Computed values

When a neutral Hf vacancy in HfNi9Si2 in P4/mmm (48-atom cell, from the pure elements) is calculated with DFT (r2SCAN), the formation energy is 4.03 eV. When the neutral Ca vacancy in Ca2AsI in R-3m, rhombohedral (relative to the pure elements, supercell of 28 atoms) is calculated with hybrid DFT (HSE06) (remark: doubtful: it includes the strain energy of another functional's geometry), the formation energy is 4.69 eV. When a neutral Ga-on-Al antisite (9-fold site) in Ca2GaAl2 in C2/m, monoclinic (relative to the pure elements, supercell of 30 atoms) is calculated with DFT (r2SCAN), the formation energy is -0.60 eV. When a neutral Se-on-Mg antisite in MgSe2 in Pnnm, orthorhombic (supercell of 24 atoms, under selenium-rich conditions) is calculated with r2SCAN+D3(BJ), the formation energy is 1.75 eV. When the neutral Ga vacancy (5-fold site) in La2Au4Ga3Sb in P-4m2, tetragonal (relative to the pure elements, supercell of 30 atoms) is calculated with DFT (r2SCAN), the formation energy is 1.29 eV. When a neutral C vacancy in HfZrCS in R3m (28-atom cell, from the pure elements) is calculated with DFT-PBEsol, the formation energy is 3.43 eV. We ran DFT-PBEsol on a neutral Cu vacancy in PtCu in I41/amd (32-atom cell, Pt-rich) and found that its formation energy is 1.31 eV. When a neutral Tc-on-Tl antisite in Tl2TcCl6 in Fm-3m (36-atom cell, from the pure elements) is calculated with SCAN (remark: doubtful: it includes the strain energy of another functional's geometry), the formation energy is 7.15 eV. When a neutral C interstitial defect in Ir4Co in C2/m, monoclinic (supercell of 30 atoms, under cobalt-rich conditions) is calculated with SevenNet-0 (machine-learned potential), the formation energy is 1.53 eV. We ran hybrid DFT (HSE06) on a neutral Ca vacancy in CaIn2Bi in P4/mmm (32-atom cell, from the pure elements) (remark: doubtful: it includes the strain energy of another functional's geometry) and found that its formation energy is 1.96 eV. We ran PET-OMat-S (machine-learned potential) on a neutral Ba-on-La antisite in BaLaPd2Sb2 in P-3m1, trigonal (relative to the pure elements, supercell of 24 atoms) and found that its formation energy is 1.14 eV. We ran MS1 on a neutral Fe-on-In antisite in Fe3In in P63/mmc, hexagonal (supercell of 24 atoms, under indium-rich conditions) (remark: doubtful: it includes the strain energy of another functional's geometry) and found that its formation energy is 1.25 eV. We ran rMS-RPBEl on the neutral O vacancy (site 2 of 5) in Mg2AsPO7 in Cm, monoclinic (relative to the pure elements, supercell of 55 atoms) (remark: doubtful: it includes the strain energy of another functional's geometry) and found that its formation energy is 2.08 eV. When the neutral Ga vacancy (site 2 of 2) in ordered In0.625Ga0.25Al0.125N in P3m1, trigonal (relative to the pure elements, supercell of 48 atoms) is calculated with DFT (r2SCAN), the formation energy is 6.68 eV. When neutral interstitial In in ordered In0.8Al0.2Sb in I-4, tetragonal (relative to the pure elements, supercell of 40 atoms) is calculated with r2SCAN+D3(BJ)-ATM+SOC (remark: doubtful: it includes the strain energy of another functional's geometry), the formation energy is 1.72 eV. When the neutral As vacancy (site 2 of 2) in ordered Ga0.2Al0.8P0.4As0.6 in I-4m2, tetragonal (relative to the pure elements, supercell of 50 atoms) is calculated with PET-OMat-S+D3(BJ) (machine-learned potential), the formation energy is 3.49 eV.